compound & case & theory & remark & result \\
\hline
Al_4 cluster on H-terminated 4H-SiC(0001) (one H per top-layer Si atom) & putative global minimum, unreacted with the surface & DFT (PBEsol) & the same calculation in r2SCAN+rVV10 missed its lab check; a larger cell may hold a lower, longer shape & energy per atom to break the cluster up completely into isolated adatoms on the surface 1.35 eV; detachment energy of one atom to an isolated adatom 2.41 eV; E$_{form}$ per atom (vs. bulk metal) 1.89 eV; E$_b$/n relative to isolated gas-phase atoms (positive = bound) 1.92 eV; binding energy relative to separate adsorbed clusters of 2 and 2 atoms (positive if bound) 3.00 eV \\
2-atom Cu cluster on H-covered Si(100)-(2×1), each dimer atom bearing one H & putative global minimum, unreacted with the surface & HSE06+D3(BJ)//r2SCAN+rVV10 & the same calculation in r2SCAN+rVV10 missed its lab check; an atom lies within the surface; includes the cost of raising sunken adatoms to the surface & energy per atom to break the cluster up completely into isolated adatoms on the surface 0.37 eV; detachment energy of one atom to an isolated adatom 0.74 eV \\
adsorbed palladium cluster of 2 atoms on the clean Ti-terminated TiN(111) surface & putative global minimum, unreacted with the surface & RPBE & the same calculation in r2SCAN+rVV10 missed its lab check; the program warned about an electronic state; the slab's magnetism may be an artefact & energy per atom to break the cluster up completely into isolated adatoms on the surface 0.04 eV; detachment energy of one atom to an isolated adatom 0.09 eV \\
2-atom Cu nanocluster on Ru(0001) with O occupying 25% of the hcp hollows in a (2×2) superstructure & putative global minimum, unreacted with the surface & r2SCAN+rVV10 & this method missed its lab check; the slab's magnetism may be an artefact & energy per atom to break the cluster up completely into isolated adatoms on the surface 0.18 eV; detachment energy of one atom to an isolated adatom 0.37 eV; E$_{form}$ per atom (vs. bulk metal) 0.79 eV; E$_b$/n relative to isolated gas-phase atoms (positive = bound) 3.35 eV \\